Calculated properties

Compound; Symmetry; Functional; Shear modulus [GPa]; Young's modulus [GPa]
NaCaMnO4; Pnma; r2SCAN+U; 33; 86
Hf15PtC8N8; P1; PBEsol; 167; 410
spinel CdIn2O4; Fd-3m; r²SCAN; 48; 129
Lu2CH2; P-3m1; r²SCAN; 85; 202
Fe2Te4O11; P21/c; r2SCAN+U; 31; 73
CuScS2; P3m1; r2SCAN+rVV10; 41; 107
K2Ti2O5; C2/m; r²SCAN; 33; 86
KHoTe2; R-3m; r2SCAN+rVV10; 21; 52
CoNiAs2; P-3m1; r²SCAN; 65; 171
Ta7Al; Im-3m; r²SCAN; 57; 156
Ca4SiP4; P-43n; r²SCAN; 39; 96
PbBi2Po2S2; R-3m; r2SCAN+rVV10; 21; 52